Relaxed structures from a DFT study of interstitial H near the interface of pseudomorphic Ge on Si(001)

They can include metastable forms and reference structures, such as a clean host or a free molecule. Learned potentials proposed many of the starting structures, and made any amorphous part.

A periodic cell (Ge120HSi120, charge -1), relaxed in HSE06:
241
Lattice="12.174 0 0 0 12.174 0 0 0 33.8162" pbc="T T T"
Ge 7.911 0.609 0.699
Ge 11.563 1.825 0.699
Ge 3.042 3.044 0.7
Ge 6.694 4.261 0.7
Ge 10.346 5.478 0.699
Ge 1.825 6.696 0.699
Ge 5.477 7.913 0.7
Ge 9.129 9.13 0.7
Ge 0.607 10.348 0.7
Ge 4.26 11.565 0.699
Ge -0.001 0 2.166
Ge 3.652 1.218 2.165
Ge 7.304 2.435 2.165
Ge 10.956 3.652 2.164
Ge 2.434 4.87 2.166
Ge 6.086 6.087 2.166
Ge 9.738 7.304 2.166
Ge 1.216 8.521 2.165
Ge 4.868 9.739 2.166
Ge 8.52 10.957 2.165
Ge 1.826 0.608 3.625
Ge 5.477 1.827 3.625
Ge 9.13 3.045 3.625
Ge 0.608 4.261 3.624
Ge 4.261 5.479 3.627
Ge 7.912 6.696 3.627
Ge 11.564 7.913 3.625
Ge 3.042 9.129 3.626
Ge 6.694 10.348 3.626
Ge 10.346 11.566 3.625
Ge 6.086 0.001 5.088
Ge 9.74 1.219 5.087
Ge 1.22 2.436 5.086
Ge 4.87 3.652 5.089
Ge 8.522 4.87 5.09
Ge 0 6.087 5.088
Ge 3.652 7.304 5.09
Ge 7.303 8.523 5.089
Ge 10.954 9.739 5.087
Ge 2.433 10.955 5.088
Ge 7.912 0.614 6.548
Ge 11.568 1.827 6.547
Ge 0.605 10.349 6.549
Ge 4.26 11.562 6.549
Ge 3.044 3.044 6.551
Ge 6.696 4.261 6.552
Ge 10.348 5.479 6.551
Ge 1.826 6.693 6.55
Ge 5.479 7.913 6.553
Ge 9.13 9.131 6.551
Ge 0.003 0.004 8.012
Ge 3.651 1.214 8.01
Ge 7.304 2.436 8.017
Ge 10.964 3.653 8.01
Ge 2.438 4.869 8.015
Ge 6.088 6.087 8.016
Ge 9.741 7.306 8.015
Ge 1.213 8.522 8.008
Ge 4.87 9.739 8.016
Ge 8.524 10.963 8.008
Ge 1.827 0.614 9.478
Ge 5.474 1.825 9.475
Ge 9.138 3.044 9.47
Ge 0.612 4.26 9.476
Ge 4.264 5.479 9.48
Ge 7.916 6.695 9.477
Ge 11.569 7.909 9.477
Ge 3.038 9.126 9.47
Ge 6.7 10.355 9.472
Ge 10.348 11.572 9.472
Ge 6.083 0.001 10.941
Ge 9.74 1.221 10.941
Ge 1.231 2.441 10.946
Ge 4.848 3.64 10.94
Ge 8.534 4.867 10.936
Ge 0.018 6.088 10.943
Ge 3.627 7.301 10.939
Ge 7.308 8.529 10.932
Ge 10.955 9.744 10.928
Ge 2.432 10.953 10.932
Ge 7.909 0.617 12.403
Ge 11.571 1.833 12.398
Ge 3.02 3.105 12.433
Ge 6.694 4.252 12.372
Ge 10.363 5.481 12.397
Ge 1.845 6.633 12.433
Ge 5.469 7.921 12.373
Ge 9.138 9.128 12.396
Ge 0.605 10.347 12.394
Ge 4.254 11.559 12.4
Ge 3.636 1.228 13.835
Ge 6.138 6.105 13.805
Ge 1.224 8.509 13.833
Ge 0.003 0.002 13.86
Ge 7.307 2.447 13.867
Ge 10.995 3.665 13.867
Ge 9.762 7.309 13.86
Ge 4.875 9.734 13.864
Ge 8.524 10.957 13.855
Ge 2.655 4.943 13.988
Ge 1.825 0.626 15.323
Ge 5.465 1.8 15.303
Ge 9.153 3.049 15.315
Ge 0.685 4.294 15.28
Ge 7.935 6.696 15.313
Ge 11.587 7.916 15.314
Ge 3.022 9.148 15.304
Ge 6.707 10.341 15.322
Ge 10.35 11.563 15.319
Ge 4.626 5.601 15.616
H 5.969 6.048 16.611
Ge 9.729 1.213 16.784
Ge 1.191 2.455 16.774
Ge 4.852 3.553 16.837
Ge 8.515 4.862 16.78
Ge 12.163 6.071 16.772
Ge 3.581 7.377 16.838
Ge 7.303 8.512 16.781
Ge 10.956 9.734 16.783
Ge 2.429 10.969 16.782
Ge 6.083 12.164 16.782
Si 7.905 0.61 18.193
Si 11.555 1.827 18.187
Si 3.006 3.014 18.209
Si 6.686 4.249 18.179
Si 10.341 5.469 18.182
Si 1.778 6.701 18.208
Si 5.467 7.916 18.18
Si 9.125 9.132 18.186
Si 0.604 10.349 18.19
Si 4.257 11.56 18.195
Si 12.17 0.002 19.542
Si 7.311 2.44 19.549
Si 10.952 3.651 19.545
Si 2.43 4.87 19.543
Si 6.075 6.082 19.521
Si 9.732 7.3 19.536
Si 4.878 9.739 19.55
Si 8.518 10.957 19.543
Si 3.642 1.204 19.557
Si 1.199 8.528 19.559
Si 1.819 0.598 20.912
Si 5.479 1.824 20.9
Si 9.132 3.037 20.91
Si 0.606 4.259 20.901
Si 4.261 5.478 20.896
Si 7.899 6.692 20.889
Si 11.547 7.916 20.908
Si 3.042 9.133 20.899
Si 6.693 10.357 20.909
Si 10.343 11.567 20.901
Si 6.085 0.005 22.265
Si 9.741 1.216 22.266
Si 1.214 2.433 22.26
Si 4.865 3.651 22.254
Si 8.517 4.871 22.253
Si 12.167 6.086 22.257
Si 3.647 7.303 22.254
Si 7.3 8.52 22.252
Si 10.945 9.741 22.263
Si 2.427 10.947 22.266
Si 7.911 0.611 23.62
Si 11.565 1.824 23.621
Si 3.041 3.042 23.614
Si 6.691 4.261 23.611
Si 10.341 5.478 23.613
Si 1.821 6.695 23.612
Si 5.473 7.913 23.61
Si 9.12 9.13 23.617
Si 0.6 10.343 23.62
Si 4.256 11.564 23.617
Si 3.648 1.216 24.973
Si 7.302 2.438 24.974
Si 10.952 3.652 24.972
Si 2.431 4.869 24.97
Si 6.083 6.087 24.969
Si 9.735 7.304 24.972
Si 1.212 8.517 24.974
Si 4.866 9.737 24.972
Si 8.515 10.956 24.975
Si 12.172 12.171 24.977
Si 1.824 0.607 26.331
Si 5.475 1.826 26.329
Si 9.127 3.045 26.331
Si 0.605 4.261 26.328
Si 4.257 5.478 26.327
Si 7.908 6.695 26.328
Si 11.56 7.91 26.331
Si 3.039 9.129 26.329
Si 6.69 10.347 26.331
Si 10.343 11.564 26.331
Si 6.083 0 27.687
Si 9.735 1.217 27.687
Si 1.214 2.435 27.686
Si 4.866 3.652 27.685
Si 8.518 4.87 27.687
Si 12.17 6.085 27.688
Si 3.649 7.303 27.686
Si 7.301 8.521 27.686
Si 10.953 9.738 27.687
Si 2.433 10.955 27.687
Si 7.91 0.608 29.043
Si 11.562 1.826 29.043
Si 3.04 3.043 29.043
Si 6.692 4.261 29.043
Si 10.345 5.478 29.044
Si 1.823 6.695 29.043
Si 5.475 7.912 29.043
Si 9.127 9.129 29.043
Si 0.606 10.347 29.043
Si 4.258 11.565 29.044
Si 12.172 0 30.4
Si 3.649 1.217 30.4
Si 7.301 2.434 30.4
Si 10.954 3.652 30.401
Si 2.432 4.869 30.401
Si 6.084 6.087 30.4
Si 9.737 7.304 30.401
Si 1.215 8.521 30.4
Si 4.868 9.739 30.4
Si 8.519 10.956 30.4
Si 1.824 0.609 31.758
Si 5.476 1.826 31.758
Si 9.128 3.043 31.758
Si 0.606 4.261 31.758
Si 4.258 5.478 31.758
Si 7.91 6.695 31.758
Si 11.563 7.913 31.758
Si 3.041 9.13 31.758
Si 6.694 10.347 31.758
Si 10.345 11.565 31.758
Si 6.085 0 33.11
Si 9.737 1.217 33.111
Si 1.215 2.435 33.111
Si 4.868 3.652 33.111
Si 8.52 4.869 33.111
Si 12.172 6.087 33.111
Si 3.651 7.305 33.111
Si 7.303 8.521 33.111
Si 10.955 9.739 33.111
Si 2.433 10.957 33.111

A periodic cell (Ge120HSi120, net moment 1 μB), relaxed in HSE06:
241
Lattice="12.174 0 0 0 12.174 0 0 0 33.8162" pbc="T T T"
Ge 7.912 0.609 0.698
Ge 11.564 1.827 0.698
Ge 3.042 3.045 0.697
Ge 6.694 4.262 0.697
Ge 10.346 5.478 0.696
Ge 1.825 6.697 0.698
Ge 5.477 7.914 0.697
Ge 9.129 9.131 0.698
Ge 0.608 10.349 0.698
Ge 4.26 11.566 0.698
Ge 12.169 -0.001 2.162
Ge 3.646 1.218 2.161
Ge 7.299 2.434 2.161
Ge 10.952 3.652 2.161
Ge 2.43 4.869 2.162
Ge 6.082 6.086 2.161
Ge 9.733 7.302 2.16
Ge 1.213 8.521 2.162
Ge 4.865 9.738 2.162
Ge 8.517 10.956 2.161
Ge 1.82 0.608 3.62
Ge 5.47 1.827 3.618
Ge 9.124 3.043 3.619
Ge 0.603 4.26 3.62
Ge 4.255 5.478 3.621
Ge 7.906 6.695 3.619
Ge 11.558 7.909 3.618
Ge 3.038 9.13 3.62
Ge 6.69 10.347 3.619
Ge 10.342 11.564 3.619
Ge 6.074 0 5.077
Ge 9.73 1.216 5.079
Ge 1.208 2.433 5.081
Ge 4.861 3.651 5.082
Ge 8.512 4.867 5.079
Ge 12.165 6.085 5.081
Ge 3.643 7.303 5.082
Ge 7.294 8.52 5.081
Ge 10.944 9.733 5.077
Ge 2.425 10.954 5.081
Ge 7.898 0.611 6.534
Ge 11.555 1.824 6.54
Ge 3.034 3.041 6.54
Ge 6.687 4.26 6.542
Ge 10.337 5.475 6.539
Ge 1.816 6.693 6.542
Ge 5.468 7.912 6.542
Ge 9.119 9.128 6.54
Ge 0.595 10.34 6.534
Ge 4.251 11.563 6.541
Ge 3.64 1.215 8.002
Ge 7.294 2.432 8.002
Ge 10.942 3.649 8.001
Ge 2.422 4.866 8.003
Ge 6.075 6.085 8.004
Ge 9.725 7.3 8
Ge 1.202 8.519 8.003
Ge 4.855 9.736 8.003
Ge 8.498 10.957 7.992
Ge 12.155 12.162 7.993
Ge 1.808 0.592 9.448
Ge 10.319 11.571 9.449
Ge 5.468 1.823 9.462
Ge 9.118 3.041 9.466
Ge 0.593 4.258 9.461
Ge 4.248 5.472 9.462
Ge 7.9 6.693 9.464
Ge 11.548 7.91 9.461
Ge 3.028 9.128 9.463
Ge 6.68 10.346 9.463
Ge 9.723 1.213 10.928
Ge 1.189 2.411 10.901
Ge 4.858 3.646 10.924
Ge 8.508 4.867 10.928
Ge 12.156 6.083 10.923
Ge 3.632 7.297 10.92
Ge 7.291 8.52 10.925
Ge 10.915 9.743 10.903
Ge 2.419 10.954 10.924
Ge 6.073 12.171 10.927
Ge 0.561 10.363 12.35
Ge 7.897 0.605 12.392
Ge 11.551 1.822 12.388
Ge 3.017 3.005 12.35
Ge 6.684 4.256 12.39
Ge 10.333 5.477 12.392
Ge 1.808 6.69 12.382
Ge 5.46 7.908 12.377
Ge 9.111 9.129 12.392
Ge 4.247 11.563 12.389
Ge 2.389 4.819 13.803
Ge 6.075 6.092 13.843
Ge 1.151 8.536 13.801
Ge 4.866 9.731 13.844
Ge 3.642 1.215 13.854
Ge 7.292 2.433 13.855
Ge 10.938 3.647 13.851
Ge 9.717 7.302 13.855
Ge 8.507 10.954 13.858
Ge 12.161 12.171 13.852
Ge 4.232 5.389 15.233
Ge 2.968 9.19 15.232
Ge 1.818 0.604 15.315
Ge 5.468 1.827 15.317
Ge 9.117 3.039 15.317
Ge 0.59 4.25 15.312
Ge 7.893 6.687 15.32
Ge 11.546 7.914 15.315
Ge 6.679 10.35 15.32
Ge 10.339 11.564 15.317
Ge 3.281 7.184 16.484
Ge 6.094 0.008 16.788
Ge 9.738 1.218 16.786
Ge 1.208 2.43 16.781
Ge 4.857 3.649 16.795
Ge 8.499 4.861 16.784
Ge 12.121 6.069 16.774
Ge 7.373 8.547 16.779
Ge 10.98 9.75 16.785
Ge 2.445 10.963 16.793
H 4.586 7.615 17.475
Si 7.919 0.613 18.198
Si 11.563 1.826 18.194
Si 3.033 3.036 18.191
Si 6.688 4.259 18.195
Si 10.313 5.469 18.199
Si 1.75 6.67 18.202
Si 9.169 9.146 18.204
Si 0.624 10.357 18.192
Si 4.276 11.57 18.194
Si 5.787 8.015 18.444
Si 0.008 0.004 19.549
Si 3.659 1.219 19.549
Si 10.958 3.653 19.548
Si 2.445 4.866 19.544
Si 1.229 8.533 19.544
Si 7.309 2.438 19.551
Si 6.144 6.052 19.616
Si 9.747 7.306 19.552
Si 4.897 9.802 19.615
Si 8.531 10.965 19.553
Si 1.834 0.61 20.908
Si 5.485 1.831 20.91
Si 9.138 3.046 20.912
Si 0.615 4.265 20.904
Si 4.265 5.482 20.913
Si 7.956 6.69 20.948
Si 11.58 7.913 20.906
Si 3.051 9.131 20.913
Si 6.726 10.381 20.947
Si 10.358 11.571 20.91
Si 6.107 0.027 22.295
Si 9.749 1.223 22.27
Si 1.228 2.439 22.263
Si 4.88 3.656 22.269
Si 8.556 4.863 22.295
Si 0.014 6.089 22.266
Si 3.665 7.309 22.27
Si 7.318 8.528 22.277
Si 10.966 9.741 22.263
Si 2.444 10.96 22.267
Si 7.932 0.627 23.643
Si 11.577 1.832 23.623
Si 3.053 3.046 23.623
Si 6.709 4.265 23.628
Si 10.376 5.476 23.641
Si 1.838 6.699 23.624
Si 5.491 7.919 23.628
Si 9.144 9.135 23.629
Si 0.617 10.351 23.623
Si 4.271 11.571 23.626
Si 0.009 0.004 24.979
Si 3.659 1.221 24.981
Si 7.319 2.448 24.992
Si 10.977 3.652 24.991
Si 2.446 4.872 24.981
Si 6.098 6.091 24.981
Si 9.752 7.307 24.984
Si 1.226 8.525 24.979
Si 4.878 9.744 24.981
Si 8.533 10.962 24.983
Si 1.834 0.612 26.337
Si 5.487 1.83 26.336
Si 9.144 3.053 26.344
Si 0.625 4.262 26.344
Si 4.271 5.481 26.336
Si 7.923 6.7 26.336
Si 11.576 7.917 26.339
Si 3.051 9.133 26.336
Si 6.705 10.351 26.335
Si 10.358 11.571 26.338
Si 6.093 0.003 27.692
Si 9.747 1.222 27.695
Si 1.228 2.435 27.698
Si 4.877 3.655 27.694
Si 8.531 4.877 27.698
Si 0.009 6.09 27.694
Si 3.659 7.307 27.691
Si 7.311 8.525 27.692
Si 10.964 9.743 27.694
Si 2.441 10.959 27.692
Si 7.919 0.611 29.048
Si 6.702 4.264 29.049
Si 1.834 6.699 29.049
Si 5.484 7.915 29.047
Si 9.137 9.134 29.048
Si 0.615 10.351 29.049
Si 4.267 11.567 29.047
Si 11.572 1.829 29.05
Si 3.052 3.045 29.051
Si 10.356 5.484 29.051
Si 0.004 0.002 30.405
Si 3.657 1.218 30.405
Si 7.308 2.436 30.403
Si 10.96 3.655 30.405
Si 2.439 4.871 30.404
Si 6.09 6.089 30.403
Si 9.744 7.309 30.405
Si 1.221 8.524 30.404
Si 4.873 9.74 30.403
Si 8.525 10.959 30.403
Si 1.829 0.61 31.761
Si 5.482 1.827 31.761
Si 9.133 3.045 31.759
Si 0.611 4.263 31.76
Si 4.264 5.48 31.76
Si 7.916 6.698 31.759
Si 11.569 7.916 31.761
Si 3.046 9.132 31.76
Si 6.698 10.349 31.759
Si 10.35 11.567 31.76
Si 6.087 0 33.111
Si 9.739 1.218 33.111
Si 1.217 2.436 33.111
Si 4.869 3.653 33.111
Si 8.521 4.87 33.11
Si 0 6.088 33.111
Si 3.652 7.305 33.111
Si 7.304 8.523 33.111
Si 10.957 9.741 33.112
Si 2.435 10.957 33.112

A periodic cell (Ge120HSi120, charge -1), relaxed in HSE06:
241
Lattice="12.174 0 0 0 12.174 0 0 0 33.8162" pbc="T T T"
Ge 7.909 0.61 0.701
Ge 11.561 1.827 0.701
Ge 3.039 3.045 0.701
Ge 6.691 4.262 0.701
Ge 10.343 5.479 0.701
Ge 1.822 6.697 0.701
Ge 5.474 7.914 0.701
Ge 9.126 9.132 0.7
Ge 0.605 10.349 0.701
Ge 4.257 11.566 0.701
Ge 12.168 0 2.167
Ge 3.646 1.218 2.166
Ge 7.298 2.435 2.166
Ge 10.95 3.653 2.167
Ge 2.428 4.871 2.168
Ge 6.08 6.088 2.167
Ge 9.732 7.305 2.166
Ge 1.211 8.522 2.167
Ge 4.863 9.739 2.167
Ge 8.516 10.957 2.167
Ge 1.821 0.608 3.626
Ge 5.471 1.828 3.626
Ge 9.123 3.044 3.627
Ge 0.601 4.262 3.627
Ge 4.254 5.48 3.628
Ge 7.906 6.697 3.626
Ge 11.558 7.912 3.625
Ge 3.037 9.13 3.627
Ge 6.689 10.348 3.627
Ge 10.342 11.565 3.626
Ge 6.076 0 5.088
Ge 9.73 1.216 5.088
Ge 1.211 2.434 5.087
Ge 4.862 3.653 5.09
Ge 8.514 4.871 5.088
Ge 12.165 6.088 5.091
Ge 3.644 7.305 5.092
Ge 7.295 8.522 5.091
Ge 10.947 9.737 5.088
Ge 2.426 10.955 5.09
Ge 7.901 0.608 6.549
Ge 11.558 1.825 6.547
Ge 0.598 10.343 6.549
Ge 3.035 3.044 6.551
Ge 6.688 4.265 6.551
Ge 10.338 5.48 6.553
Ge 1.817 6.696 6.554
Ge 5.469 7.914 6.555
Ge 9.121 9.13 6.552
Ge 4.252 11.562 6.552
Ge 3.641 1.216 8.011
Ge 7.297 2.437 8.009
Ge 10.951 3.651 8.009
Ge 2.427 4.869 8.016
Ge 6.077 6.088 8.018
Ge 9.725 7.305 8.018
Ge 1.207 8.521 8.018
Ge 4.858 9.738 8.02
Ge 8.503 10.955 8.012
Ge 12.158 12.168 8.007
Ge 1.81 0.6 9.465
Ge 5.469 1.829 9.468
Ge 9.126 3.041 9.47
Ge 0.599 4.261 9.475
Ge 4.25 5.479 9.481
Ge 7.9 6.699 9.483
Ge 11.553 7.912 9.478
Ge 3.032 9.128 9.482
Ge 6.685 10.342 9.484
Ge 10.328 11.567 9.47
Ge 6.078 0.007 10.931
Ge 9.729 1.219 10.94
Ge 1.203 2.424 10.926
Ge 4.865 3.649 10.937
Ge 8.517 4.863 10.931
Ge 12.167 6.087 10.942
Ge 3.646 7.305 10.948
Ge 10.93 9.742 10.932
Ge 2.426 10.961 10.938
Ge 7.279 8.516 10.958
Ge 7.903 0.606 12.401
Ge 11.556 1.829 12.402
Ge 3.029 3.029 12.383
Ge 6.693 4.266 12.392
Ge 10.336 5.478 12.399
Ge 1.815 6.697 12.407
Ge 5.457 7.907 12.432
Ge 9.116 9.125 12.409
Ge 0.583 10.356 12.383
Ge 4.262 11.562 12.393
Ge 2.391 4.836 13.844
Ge 1.158 8.53 13.847
Ge 12.163 0.001 13.865
Ge 3.645 1.213 13.857
Ge 7.29 2.436 13.858
Ge 10.937 3.653 13.866
Ge 6.051 6.058 13.879
Ge 9.713 7.291 13.873
Ge 4.827 9.743 13.879
Ge 8.501 10.954 13.869
Ge 1.818 0.618 15.324
Ge 5.471 1.818 15.325
Ge 9.112 3.042 15.325
Ge 0.577 4.276 15.331
Ge 4.208 5.412 15.3
Ge 7.881 6.689 15.328
Ge 11.541 7.897 15.332
Ge 2.962 9.158 15.3
Ge 6.675 10.331 15.327
Ge 10.337 11.559 15.324
H 5.221 7.829 15.604
Si 3.951 7.407 16.517
Ge 9.737 1.217 16.788
Ge 1.215 2.449 16.785
Ge 4.856 3.636 16.797
Ge 8.534 4.878 16.793
Ge 0.066 6.118 16.819
Ge 7.329 8.527 16.796
Ge 10.974 9.743 16.794
Ge 2.417 10.969 16.797
Ge 6.091 12.166 16.788
Si 2.02 6.765 18.062
Si 7.914 0.605 18.196
Si 11.567 1.829 18.192
Si 3.033 3.055 18.209
Si 6.698 4.261 18.191
Si 10.38 5.49 18.182
Si 9.153 9.136 18.195
Si 0.616 10.346 18.21
Si 4.258 11.572 18.193
Ge 5.485 7.918 18.254
Si 12.171 0.002 19.549
Si 3.645 1.222 19.546
Si 7.306 2.435 19.543
Si 10.966 3.661 19.542
Si 2.435 4.928 19.503
Si 9.756 7.306 19.545
Si 1.251 8.485 19.503
Si 8.528 10.956 19.549
Si 6.102 6.052 19.595
Si 4.856 9.78 19.595
Si 1.824 0.611 20.908
Si 5.477 1.829 20.902
Si 9.136 3.049 20.899
Si 0.631 4.277 20.881
Si 4.25 5.465 20.909
Si 7.935 6.69 20.912
Si 11.594 7.916 20.884
Si 3.024 9.139 20.911
Si 6.703 10.364 20.917
Si 10.348 11.571 20.909
Si 6.094 0.013 22.27
Si 9.742 1.225 22.262
Si 1.22 2.449 22.251
Si 4.865 3.649 22.267
Si 8.536 4.869 22.27
Si 0.009 6.091 22.251
Si 3.656 7.308 22.255
Si 7.309 8.523 22.258
Si 10.966 9.735 22.251
Si 2.425 10.96 22.27
Si 7.918 0.621 23.625
Si 11.571 1.835 23.614
Si 3.042 3.04 23.622
Si 6.698 4.263 23.615
Si 10.363 5.48 23.619
Si 1.831 6.698 23.614
Si 5.481 7.915 23.613
Si 9.137 9.133 23.611
Si 0.602 10.352 23.624
Si 4.261 11.568 23.617
Si 12.17 0.007 24.975
Si 3.651 1.216 24.978
Si 7.307 2.444 24.98
Si 10.964 3.656 24.977
Si 2.437 4.872 24.974
Si 6.089 6.09 24.972
Si 9.743 7.307 24.971
Si 1.218 8.523 24.973
Si 4.872 9.741 24.971
Si 8.525 10.959 24.971
Si 1.824 0.609 26.333
Si 5.478 1.829 26.332
Si 9.134 3.05 26.333
Si 0.614 4.263 26.334
Si 4.263 5.481 26.33
Si 7.916 6.699 26.328
Si 11.567 7.915 26.331
Si 3.044 9.132 26.329
Si 6.697 10.351 26.328
Si 10.346 11.57 26.332
Si 6.087 0.002 27.687
Si 9.738 1.221 27.689
Si 1.219 2.436 27.69
Si 4.869 3.655 27.689
Si 8.523 4.875 27.689
Si 0 6.09 27.689
Si 3.652 7.306 27.687
Si 7.305 8.524 27.685
Si 10.957 9.742 27.687
Si 2.434 10.956 27.688
Si 7.911 0.612 29.045
Si 11.565 1.828 29.046
Si 3.044 3.045 29.046
Si 6.696 4.264 29.044
Si 10.348 5.482 29.047
Si 1.826 6.698 29.045
Si 5.478 7.915 29.043
Si 9.13 9.133 29.044
Si 0.608 10.349 29.046
Si 4.26 11.567 29.044
Si 12.172 0.002 30.402
Si 3.651 1.219 30.402
Si 7.302 2.437 30.402
Si 10.954 3.654 30.402
Si 2.433 4.872 30.402
Si 6.085 6.089 30.401
Si 9.737 7.307 30.402
Si 1.215 8.523 30.403
Si 4.868 9.741 30.401
Si 8.52 10.959 30.401
Si 1.824 0.61 31.76
Si 5.476 1.828 31.76
Si 9.128 3.045 31.76
Si 0.606 4.263 31.76
Si 4.258 5.48 31.759
Si 7.91 6.698 31.759
Si 11.563 7.915 31.76
Si 3.041 9.132 31.759
Si 6.693 10.35 31.759
Si 10.345 11.567 31.759
Si 6.084 0.001 33.112
Si 9.735 1.219 33.113
Si 1.214 2.436 33.112
Si 4.865 3.654 33.112
Si 8.517 4.871 33.112
Si 12.17 6.088 33.113
Si 3.648 7.306 33.112
Si 7.3 8.523 33.112
Si 10.953 9.741 33.112
Si 2.432 10.958 33.112
